Simulation summary

- MgRuO4 (P2/c), Li in an interstitial position: DFT (r2SCAN) binding energy Eb of one inserted Li atom 3.25 eV, intercalation voltage for one added Li atom 3.25 V, ΔV_rel(Li_i) 4.0 Å^3, change in total cell magnetisation on addition of one lithium atom 1 μB
- Ta4N5 (I4/m), interstitial Li: DFT (r2SCAN) binding energy Eb of one inserted Li atom 1.08 eV, intercalation voltage for one added Li atom 1.08 V, ΔV_rel(Li_i) 1.4 Å^3, change in total cell magnetisation on addition of one lithium atom 0.00 μB
- SrGa4O7 (C2/c), Li in an interstitial position: DFT (r2SCAN) (remark: may include the filling of a band) binding energy Eb of one inserted Li atom 0.49 eV, intercalation voltage for one added Li atom 0.49 V
- Ga2MoO6 (P42/mnm), Li in an interstitial position: DFT (r2SCAN) (remark: may include the filling of a band) binding energy Eb of one inserted Li atom 2.37 eV, intercalation voltage for one added Li atom 2.37 V
- Sr4Bi6O19 (I23), Li in an interstitial position: DFT (r2SCAN) (remark: may include the filling of a band) binding energy Eb of one inserted Li atom 2.72 eV, intercalation voltage for one added Li atom 2.72 V
- ordered Cd0.8Zn0.2O (R3m), Li in an interstitial position: DFT (r2SCAN) (remark: may include the filling of a band) binding energy Eb of one inserted Li atom 2.43 eV, intercalation voltage for one added Li atom 2.43 V
- scheelite-type yttrium orthovanadate, Li in an interstitial position: DFT (r2SCAN) binding energy Eb of one inserted Li atom 0.77 eV, intercalation voltage for one added Li atom 0.77 V, ΔV_rel(Li_i) 4.4 Å^3, change in total cell magnetisation on addition of one lithium atom 1 μB
- MgHg2Cd2Te5 (I-4m2), interstitial Li: r²SCAN+rVV10 (remark: may include the filling of a band) binding energy Eb of one inserted Li atom 0.50 eV, intercalation voltage for one added Li atom 0.50 V
- ZnBeGe2N4 (I-4), Li in an interstitial position: DFT (r2SCAN) (remark: may include the filling of a band) binding energy Eb of one inserted Li atom -2.32 eV, intercalation voltage for one added Li atom -2.32 V
- Sc4ZrN5 (Immm), interstitial Li: DFT (r2SCAN) binding energy Eb of one inserted Li atom -3.09 eV, intercalation voltage for one added Li atom -3.09 V, ΔV_rel(Li_i) 6.6 Å^3, change in total cell magnetisation on addition of one lithium atom 0.00 μB
- ordered Mg0.5Hg0.5Se0.5S0.5 (R3m), Li in an interstitial position: r²SCAN+rVV10 (remark: may include the filling of a band) binding energy Eb of one inserted Li atom 0.65 eV, intercalation voltage for one added Li atom 0.65 V
- TaPd5Au2 (I4/mmm), Li in an interstitial position: DFT (r2SCAN) binding energy Eb of one inserted Li atom -1.27 eV, intercalation voltage for one added Li atom -1.27 V, ΔV_rel(Li_i) 15.2 Å^3, change in total cell magnetisation on addition of one lithium atom 0.00 μB